First-principles data

According to r²SCAN+D4, InGaN<sub>2</sub> (indium gallium nitride) [P4/mmm] (remark: doubtful: it includes the strain energy of another functional's geometry) has an E<sub>mix</sub> (ref. GaN and InN, both Fm-3m) of 137.0 meV per atom.